Calculated properties

## beta-gallium(III) oxide (C2/m, No. 12), Mn dopant on a Ga site (MnGa), on Ga bonded to 6 O at 2.00 Å on average, magnetization 3 μB per cell at charge +1 and 4 μB per cell at charge 0
HISS results
remark: from an extrapolated curve; such barriers missed their lab check, and real ones can be far lower
ΔE_b for electron capture, q = +1 (classical, from potential energy curves along the configuration coordinate): 0.53 eV

## junction of two C54 TiSi2(001) slabs with an interlayer of 11.9 chlorine atoms per nm², bottom-to-top sequence, in-plane close-packed directions aligned, indexed with a < b < c
r2SCAN results
remark: this method missed its lab check; an idealized interface; a lower structure may exist
W_sep,min: 0.26 J/m²

## O-precovered Ru(0001) (0.25 ML, hcp sites, 2×2), C atom (bonded to H, 2 C and Mg, and to Ru of the surface) of intact adsorbed MgCp2, adsorption density 0.99 nm⁻²
r2SCAN+rVV10 results
remark: partly dissociated, with a bond stretched by over 18%
bond distance R(C–H): 1.10 Å
length of the C–C bond: 1.43 Å
bond distance R(C–Mg): 2.37 Å
C–Ru bond length to the surface: 2.57 Å
z coordinate relative to the highest non-hydrogen atom of the slab without adsorbate: 1.4 Å

## gaseous SiMe3(nBu)
PBE0-D3(BJ) results
magnitude of the dipole moment: 0.08 D
orbital energy of the HOMO: -7.74 eV
theoretical frontier orbital energy gap: 7.50 eV
zero-point energy (ZPE): 611.7 kJ mol⁻¹
S°_298: 461 J/(mol K)
harmonic ν̃ of the most intense IR band: 877 cm-1

## ion-pair production in the gas phase (e + SiHFClBr → SiHFCl⁺ + Br⁻ + e)
B2GP-PLYP-D3(BJ)//ωB97X-D3(BJ) results
remark: not checked against measurements
reaction threshold energy from thermochemistry at 0 K: 8.82 eV

## gaseous AlBr2I, name: dibromoiodoaluminium
B2GP-PLYP-D3(BJ)//ωB97X-D3(BJ) results
remark: not checked against measurements
EA_vert: 0.29 eV
adiabatic EA: 1.57 eV
vertical detachment energy of the anion: 2.64 eV

## reaction Al(C2H5)(acac)* → Al(acac)* + C2H5* on Al/Ni-terminated NiAl(110), acac: acetylacetonate
optB88-vdW//rev-vdW-DF2 results
remark: the same calculation in rev-vdW-DF2 missed its lab check
transition-state energy relative to the adsorbed reactant: 0.86 eV

## fluorinated α-Al2O3(0001), with 15.3 F per nm², reaction Al* + 3 F* + 3 Zn(C2H5)2(g) → Al vacancy + Al(C2H5)3(g) + 3 ZnF(C2H5)(g) at a top Al atom (originally bonded to 3 O and 3 F), 1.37 nm² cell
HSE06-D3(BJ)//r2SCAN+rVV10 results
remark: r2SCAN+rVV10 missed its lab check on which materials etch
overall reaction energy per removed atom: 6.82 eV